Simulation summary

formula & space group & case & theory & remark & Arrhenius activation energy of Os antisite-vacancy pair diffusion at 300 °C, including defect formation and migration [eV] & Q$_{eff}$ for diffusion via divacancies at 300 °C, E$_f$ + E$_m$ [eV] & total effective activation energy Q for diffusion by Al_i at 300 °C, sum of interstitial formation and migration terms [eV] \\
\hline
OsAl & Pm$\bar{3}$m & 0.2 at% Os above stoichiometry & PBEsol + dilute-defect thermodynamics & the same calculation in r2SCAN missed its lab check on diffusion in compounds; a lower path may exist & 3.76 & 6.01 & 6.79 \\